| Crystal | Symmetry | Functional | Remark | Magnetization M [Bohr magnetons per atom] |
|---|---|---|---|---|
| Co7Fe9 | Pm-3m, cubic | r2SCAN+rVV10 | - | 2.40 |
| AlGaLa | I41md, tetragonal | DFT (r2SCAN) | - | 0.00 |
| CoLiAs | P4/nmm, tetragonal | r2SCAN+rVV10 | - | 0.00 |
| Sr2Pd3In | R-3m | r2SCAN+rVV10 | - | 0.00 |
| beta-molybdenum diboride | R-3m, rhombohedral | DFT (r2SCAN) | - | 0.00 |
| CuFe8Ga7Te8O48 | P312 | hybrid DFT (HSE06) | the magnetic order is undecided | 0.25 |
| Pb2Rb2Se3 | P21/c, monoclinic | r2SCAN+rVV10 | - | 0.00 |
| Fe2Co | I4/mmm | DFT (r2SCAN) | - | 2.48 |
| VCr2Mg28CaO32 | Fmm2, orthorhombic | hybrid DFT (HSE06) | the magnetic order is undecided | 0.08 |
| Sc2GdN3 | P-3m1, trigonal | DFT (r2SCAN) | the magnetic order is undecided | 1.17 |
| Au3MgSr3 | C2/m, monoclinic | DFT (r2SCAN) | - | 0.00 |
| yttrium selenide fluoride (YSeF) | P63/mmc, hexagonal | DFT (r2SCAN) | - | 0.00 |
| Nb3GaO9 | C2/c, monoclinic | DFT (r2SCAN) | - | 0.00 |
| InAg3I6 | P21, monoclinic | r2SCAN+rVV10 | - | 0.00 |
| RuHg12Mg3Se16 | Cm, monoclinic | r2SCAN+rVV10 | - | 0.00 |
| YMo6Se8 | R-3 | DFT (r2SCAN) | - | 0.00 |
| Nb7TaSr16O24N8 | Amm2, orthorhombic | DFT (r2SCAN) | - | 0.00 |
| SnIn2ZnP4 | I-4, tetragonal | hybrid DFT (HSE06) | - | 0.00 |
| Sn7Ga16AgO32 | Cm, monoclinic | DFT (r2SCAN) | the magnetic order is undecided | 0.02 |
| La4S3I | P63/mmc, hexagonal | DFT (r2SCAN) | - | 0.00 |
| PbCuO2Cl | Cmcm | r2SCAN+rVV10 | - | 0.00 |
| Rh7B3 | P63mc, hexagonal | DFT (r2SCAN) | - | 0.00 |
| ordered ZnSe0.25S0.75 | R3m, rhombohedral | r2SCAN+rVV10 | - | 0.00 |
| Ta4SrNa3O12 | Amm2, orthorhombic | DFT (r2SCAN) | - | 0.00 |